{"formula": "α-cristobalite SiO₂(101) at a single-silanol coverage of 4.9 groups/nm²", "case": "etch step (*O)HfF3 + H2O(g) → *OH + HfF3(OH)(g) (H2O breaking the last Hf-O back bond; once the site has reacted with 2 HF; Hf in place of the reacting Si atom; the site also has a dative bond to *OH), A_cell = 1.63 nm²", "xc": "HSE06-D3(BJ)//r2SCAN+rVV10", "remark": "r2SCAN+rVV10 missed its lab check on barriers; a higher saddle may lie on the way; a lower path may exist; the products lie above the transition state; the reference surface relaxed to a lower form; the saddle covers only part of the step", "activation energy from the adsorbed state [eV]": 1.22, "energy of the transition state with respect to the infinitely separated reactants [eV]": 0.46, "effective activation energy Ea,eff (largest rise from any state to any subsequent state, desorption included) [eV]": 2.19}